Calculations on F at the Σ3 (111)[1-10] symmetric tilt grain boundary in fcc Ir (most stable site, one solute atom per 0.77 nm²) with r2SCAN yield a distance from the F solute to the nearest Ir atom of 2.40 angstrom, a Bader charge of solute F of -0.67 e and a Voronoi volume of the F solute of 14.3 Å³.